Formula; Symmetry; Case; Method; Remark; Result
ordered Hf0.5Zr0.5Ta0.25Nb0.75Sn; No. 5; -; PET-OMat-S (machine-learned potential); -; enthalpy of formation -0.33 eV/atom
SrAuAl6; No. 123; -; DFT-LDA; -; density of states within about 0.4 eV of the Fermi energy 0.234 states/eV per atom
Y3CBi; No. 194; -; HSE06 hybrid DFT; -; calculated band gap 0.00 eV
Fe6PdNi5; Cmmm; (010) surface, 15.9 Å film; HSE06 hybrid DFT; -; calculated band gap 0.00 eV
Au2In3Sb; No. 115; -; r2SCAN+SOC; -; enthalpy of formation -0.22 eV/atom
Cs2OsCl4Br2; No. 139; -; DFT (PBEsol); -; "density of states within about 0.4 eV of the Fermi energy 0.459 states/eV per atom; electron spin polarization in an energy window around EF -84.61 %; highest spin moment of any atom 1.300 μB"
In3SeF7; -; neutral F-site vacancy (V_F) (site 1 of 3) in a sheet, calculated in a cell of 33 atoms; DFT (PBEsol); doubtful; "total spin moment ms of the cell 0.500 μB; highest spin moment of any atom 0.029 μB"
MgY2CoC; No. 123; Mn-for-Co substitution (Mn_Co), 1 of 6 replaced; optPBE-vdW; -; density of states within about 0.4 eV of the Fermi energy 0.577 states/eV per atom